We ran B3PW91 on a neutral Ca vacancy in CaPd3S4 (Pm-3n) (32-atom cell) (remark: doubtful: the step to a band edge, which was taken from another method's bands, may not hold here) and found that its calculated gap between filled and empty levels is 0.000 eV.
When a neutral vacant Bi site (Va_Bi) (site 1 of 3) in Bi4MgO8 (P-1) (26-atom cell) is calculated with HSE06, the calculated widest gap near the Fermi level is 0.766 eV and the calculated gap between filled and empty levels is 0.000 eV.
When the neutral Te self-interstitial (Te_i) in ordered CdS0.5Te0.5 (P3m1) (36-atom cell) is calculated with HSE06, the calculated widest gap near the Fermi level is 0.964 eV and the calculated gap between filled and empty levels is 0.964 eV.
We ran r²SCAN on a neutral vacant Ge site (Va_Ge) (site 1 of 4) in Ge2Si5 (Cm) (42-atom cell, Si-rich) and found that its formation energy is 3.18 eV.
We ran PBEsol on neutral antisite Ir on the Sc sublattice (Ir_Sc) (next to 4 Ir, 4 Pd and 6 Sc) in IrPd3Sc4 (P4/mmm) (32-atom cell) and found that its density of states within about 0.4 eV of the Fermi level is 0.662 states/eV per atom.
When Hf substituting for Ta (site 1 of 3) in Ta3Nb5C4 (P3m1) (1 in 12) is calculated with r²SCAN+rVV10+SOC, the density of states within about 0.4 eV of the Fermi level is 0.340 states/eV per atom.
We ran MACE-MPA-0 (machine-learned potential) on NbNi2(001) surface (I4/mmm) (7.8 Å film) and found that its surface energy is 2.31 J/m2.
When As4CaRh6 (P-6m2) is calculated with r²SCAN, the density of states within about 0.4 eV of the Fermi level is 0.452 states/eV per atom.
We ran HSE06 on CdHg4SSe4(010) surface (Imm2) (8.6 Å film) and found that its calculated smallest direct gap is 1.403 eV.
We ran r²SCAN on CaHSbZn(11-20) surface (R-3m) (6.5 Å film) and found that its ionization potential is 4.34 eV.
When a Cu-for-Ta substitution (Cu_Ta) (site 1 of 2) in 6R-S2Ta (1 in 8) is calculated with HSE06, the density of states within about 0.4 eV of the Fermi level is 0.365 states/eV per atom.
We ran r²SCAN on neutral antisite S on the P sublattice (S_P) in P2S3SnY6 (P-1) (36-atom cell) and found that its mean outward shift of the defect site's first shell of neighbours is 0.046 Å and its largest shift of a host atom is 0.054 Å.